{"compound": "B2 VRu", "space_group": "Pm-3m", "method": "PBEsol", "formation enthalpy [eV atom⁻¹]": -0.22}
{"compound": "monoclinic S₂Se₂SrY₂", "space_group": "P2", "system": "SL with (m, n) = (2, 2)", "method": "PBEsol", "CBM effective mass [m_0]": 0.42}
{"compound": "rhombohedral BaLa₂N₂O₂Sr", "space_group": "R3m", "system": "SL with (m, n) = (1, 1)", "method": "r2SCAN", "CBM effective mass [m_0]": 0.65}
{"compound": "orthorhombic Ir₅Mn₂Rh₅", "space_group": "Pmmm", "system": "SL with (m, n) = (1, 1)", "method": "MACE-MPA-0 (machine-learned potential)", "K_0 [GPa]": 282}
{"compound": "triclinic H₂KO₆RbS₂", "space_group": "P-1", "system": "SL with (m, n) = (2, 2)", "method": "LDA", "CBM effective mass [m_0]": 1.37}
{"compound": "tetragonal Cr₄In", "space_group": "I4/m", "method": "PBEsol+DMFT", "remark": "not the ground state", "maximum PM-phase persistent d-shell moment [Bohr magnetons]": 0.277, "largest equal-time local magnetic moment of any d shell [Bohr magnetons]": 2.019, "quasiparticle mass enhancement": 1.361}
{"compound": "tetragonal As₂Ga₃InN₂", "space_group": "P-4m2", "method": "rMS-RPBEl", "density of electronic states g(E) within roughly 0.4 eV on either side of the Fermi level [states/eV per atom]": 0.077}
{"compound": "orthorhombic FeScW", "space_group": "Imma", "method": "v2-sregTM", "magnetization M [μB/atom]": 0.21}
{"compound": "At₂Pb", "system": "ultrathin sheet, two stacked monolayers, same orientation, astatine above deeper-lying astatine", "method": "rVV10", "conduction band minimum below the vacuum level [eV]": 4.19}
{"compound": "orthorhombic CsNiSe₂Tl", "space_group": "Imm2", "method": "HSE06", "theoretical E_g [eV]": 1.04}
{"compound": "orthorhombic CrFeIr₂", "space_group": "Pmm2", "method": "LDA", "density of electronic states g(E) within roughly 0.4 eV on either side of the Fermi level [states/eV per atom]": 0.952}
{"compound": "trigonal Se₂V", "space_group": "P-3m1", "method": "LDA", "theoretical E_g [eV]": 0.00}